Simulation summary

[an optimally tuned hybrid (PBE-based)] SrY2Se4 (P2/m): short-range HFX fraction α_SR (tuned) = 37.2 %, Wannier function spread (tuning orbital) = 2.45 Å²
[r2SCAN] ScCo2B2 (I4/mmm): incompressibility = 184 GPa
[PBE against the same mixture] Mg2Cu2ZnSi (Cmcm), compare: mixture: E(compound) − E(competing-phase mixture) in DFT-PBE = 16 meV per atom
[r2SCAN] Mn2Ni2GeSi (Pmc2_1): computed energy band gap = 0.00 eV
[r2SCAN] GdReO4Cl2 (C2/m) (remark: the magnetic order is undecided): maximum local moment m_max = 6.88 Bohr magnetons, saturation magnetic polarisation J_s = 0.43 T, magnetic energy difference ΔE = E_other − E_FM (lowest-energy other order) = 0.0 meV per magnetic atom
[PBE] Tc2OsC (P-6m2): magnetic moment = 0.00 μB per atom
[r2SCAN+U] Sr2FeO2(CO3) (Amm2): ρ_calc = 4.36 g cm⁻³, decomposition energy (negative if stable) = 95 meV per atom
[r2SCAN+U+rVV10] VF3 (R-3c): ρ_calc = 3.75 g cm⁻³, decomposition energy (negative if stable) = -133 meV per atom; vs measured: density = 3.363 g/cm³ (hexagonal)
[r2SCAN+rVV10] CoC2N2H8(C2O4) (C2/m): transport spin polarization for the optimal current direction = 0.0 %, largest altermagnetic splitting between spin-up and spin-down bands = 0.00 eV, average altermagnetic spin splitting = 0.000 eV
[r2SCAN] K4Al3Si3O12Br (P-43n): computed lowest direct bandgap = 5.19 eV
[r2SCAN] Ti4CoGeSb2 (I4/mcm), NM calculation: ρ_calc = 7.08 g cm⁻³, cohesive energy (E_coh) = 4.55 eV atom⁻¹, total DOS at the Fermi energy = 1.04 per eV per atom
[HSE06] NiTa2S6 (C2/m): computed energy band gap = 0.29 eV